{"formula": "Bi2 Ca1 O8 Sn1", "sg": "Cmmm", "xc": "SevenNet-l3i5+D3(BJ) (machine-learned potential)", "E_form [eV per atom]": -1.47}
{"formula": "Co2 Fe5 Ni5", "sg": "C2/m", "xc": "HSE06 hybrid DFT", "remark": "doubtful: it includes the strain energy of another functional's geometry", "E_form [eV per atom]": -0.12}
{"formula": "TaW3Co8", "sg": "P-4m2", "xc": "DFT-LDA", "remark": "doubtful: it includes the strain energy of another functional's geometry", "E_form [eV per atom]": -0.08}
{"formula": "C8H6Se2", "sg": "P21/c", "xc": "rVV10", "E_form [eV per atom]": 0.08}
{"formula": "CuAl3As2Te2", "sg": "P-4m2", "xc": "DFT (PBEsol)", "E_form [eV per atom]": -0.35}
{"formula": "Cd3Sn3Se5Te", "sg": "C2/m", "xc": "r2SCAN meta-GGA", "E_form [eV per atom]": -0.48}
{"formula": "Cu1 Ir6 Ti5", "sg": "Immm", "xc": "DFT (PBEsol)", "E_form [eV per atom]": -0.75}
{"formula": "ordered GeZnSe0.5Te1.5", "sg": "P3m1", "xc": "DFT-LDA", "remark": "doubtful: it includes the strain energy of another functional's geometry", "E_form [eV per atom]": -0.04}
{"formula": "Ag2 Ba1 Se3 Sn1 Te1", "sg": "P1", "xc": "HSE06 hybrid DFT", "E_form [eV per atom]": -0.82}
{"formula": "ordered HgGe0.5Si0.5As2", "sg": "Fmm2", "xc": "r2SCAN meta-GGA", "E_form [eV per atom]": 0.05}
{"formula": "S4 W1 Zr1", "sg": "P2/m", "xc": "r2SCAN+rVV10", "remark": "doubtful: it includes the strain energy of another functional's geometry", "E_form [eV per atom]": -1.17}
{"formula": "RbLaAs", "sg": "Imm2", "xc": "r2SCAN meta-GGA", "E_form [eV per atom]": -0.64}